DFT results

WPd3 in Pm-3m by hybrid DFT (HSE06) (remark: doubtful: it includes the strain energy of another functional's geometry) => formation energy per atom 0.22 eV/atom
Co$_{16}$MoFe in C2/m, #12 by MACE-MPA-0 (machine-learned potential) => formation energy per atom 0.05 eV/atom
Al$_2$PtFe in P4/mmm, #123 by r2SCAN-L => formation energy per atom -0.67 eV/atom
NbNi3 in R-3m by DFT-PBEsol => formation energy per atom -0.29 eV/atom [lab value: NbNi3 (δ): formation enthalpy = -130 kJ/mol, or -0.33 eV/atom]
C12F8N4O2 in C2/m by HSE06+D3(BJ) => formation energy per atom -0.48 eV/atom
MnIr$_5$Hf$_2$ in Amm2, #38 by PET-OMat-S (machine-learned potential) => formation energy per atom -0.68 eV/atom
Al$_3$Ga$_3$InSb$_7$ in R3m, #160 by DFT (LDA) => formation energy per atom -0.15 eV/atom
HfZrNb4Mo2C6 in Pm by DFT (r2SCAN) => formation energy per atom -0.56 eV/atom
Ga$_3$In$_5$P$_8$ in C2/m, #12 by DFT (r2SCAN) => formation energy per atom -0.06 eV/atom
MoNi3 in Pm-3n by GAM => formation energy per atom 0.06 eV/atom
SnCaS$_3$ in Cmcm, #63 by DFT-PBEsol => formation energy per atom -1.10 eV/atom
Zn$_4$GeTeSe$_4$ in I4/m, #87 by N12 => formation energy per atom -0.26 eV/atom